First-principles data

## Sr5Ti4O13:Sn (Ruddlesden-Popper structure, 1 Sn in place of Ti per 2 f.u.), relaxed to zero stress, space group C2, axes of the undistorted Ruddlesden-Popper cell, a ≤ b
PBEsol on r2SCAN+rVV10 geometries results
remark: not checked against measurements
mean Born effective charge of Sn along a: 5.02 e
mean Born effective charge of Sn along b: 5.02 e
mean Born effective charge of Sn along c: 4.89 e
mean Born effective charge of O along a: -3.01 e
mean Born effective charge of O along b: -3.01 e
mean Born effective charge of O along c: -2.88 e